First-principles data

* tetragonal NaO$_{2}$Rb$_{5}$Te (P4/mmm, no. 123), neutral missing sodium atom, 36-atom host supercell: r²SCAN total spin magnetic moment of the cell 1 Bohr magnetons, maximum local spin moment 0.369 Bohr magnetons
* orthorhombic CaMnSe$_{3}$Sr (Cmcm, no. 63): TASK (remark: not the ground state) maximum local spin moment 4.373 Bohr magnetons
* tetragonal SbSiV(100) slab (P4/nmm, no. 129), 7.0 Å thin film: r²SCAN surface energy σ 1.47 J m⁻²
* monoclinic Au$_{2}$K$_{3}$P$_{2}$Rb (Pm, no. 6), cesium replacing potassium (site 2 of 3), 1 in every 12 substituted: GGA-PBEsol computed largest E$_{g}$ near the Fermi energy 0.780 eV, computed electronic gap between occupied and empty levels 0.780 eV
* Au$_{4}$Fe, (101) thin film, t$_{film}$ ≈ 8 Å, surface ∥ parent {551}_cubic, outermost Au → Ag: HSE WF 4.50 eV
* rhombohedral Al$_{3}$Cu$_{4}$ (R3, no. 146): PET-MAD-S 1.6 (machine-learned potential) Voigt–Reuss–Hill shear modulus 30.40 GPa, Young's modulus (Voigt–Reuss–Hill average) 83.85 GPa, stiffness matrix element C11 162.6 GPa, stiffness matrix element C12 85.83 GPa, stiffness matrix element C13 90.73 GPa, stiffness matrix element C33 180.2 GPa
* WTi2O6 (P-31m), (10-10) surface, 17.2 Å film: r²SCAN magnetization M 0.22 μ_B/atom
* cubic AgMgP(110) slab (F$\bar{4}$3m, no. 216), 8.6 Å thin film: HSE mean nearest-neighbour (NN) spacing 2.578 Å, z$_{max}$ − z$_{min}$ of the slab's atomic positions 6.549 Å, closest atom–atom distance 2.545 Å